Simulation summary

Compound & Space group & Method & Formation enthalpy [eV atom⁻¹] \\
\hline
Nb4Cr3 & P6/mmm & HSE06 & 0.51 \\